r2SCAN+rVV10 predicts that hexagonal Li₉La₂Mg₃As₇ in #174 has a magnetic moment per atom of 0.0 μ_B/atom.
HSEsol predicts that CaAg5BeAl5Te12 in C2 has a magnetic moment per atom of 0.0 μ_B/atom.
HSE06 gives trigonal Ga₂TiS₄ in #156 a magnetic moment per atom of 0.0 μ_B/atom.
r2SCAN predicts that hexagonal In₈W₇Se₂₂ in #174 has a magnetic moment per atom of 0.0 μ_B/atom.
r2SCAN+rVV10 gives tetragonal CaSn₂Cl₆ in #136 a magnetic moment per atom of 0.0 μ_B/atom.
HSEsol gives orthorhombic Cs₁₇Pr₁₈AuS₃₆ in #38 (remark: 4f moments left out) a magnetic moment per atom of 0.0 μ_B/atom.
r2SCAN gives monoclinic ordered NiGe₀.₅Si₀.₅ in #14 a magnetic moment per atom of 0.0 μ_B/atom.
HSE06 predicts that R-Nb₂O₅ has a magnetic moment per atom of 0.0 μ_B/atom.
r2SCAN+rVV10 predicts that hexagonal Y₂Mg₂Si₂Te in #194 has a magnetic moment per atom of 0.0 μ_B/atom.
r2SCAN gives hexagonal LuPt₃Be₂ in #191 a magnetic moment per atom of 0.0 μ_B/atom.
r2SCAN gives NdRuSiF in P4/nmm (remark: 4f moments left out) a magnetic moment per atom of 0.0 μ_B/atom.
r2SCAN gives cubic ScTi₃Ni₁₂ in #229 a magnetic moment per atom of 0.0 μ_B/atom.
r2SCAN predicts that GaCrSiO5 in Pnnm has a magnetic moment per atom of 0.0 μ_B/atom.
HSE06 gives monoclinic Ba₄WO₇ in #15 a magnetic moment per atom of 0.0 μ_B/atom.
r2SCAN predicts that monoclinic Nb₃Pd₂Pt₅Au₂ in #8 has a magnetic moment per atom of 0.0 μ_B/atom.
r2SCAN+rVV10 gives trigonal Sc₂Ge₃Br₁₂ in #147 a magnetic moment per atom of 0.0 μ_B/atom.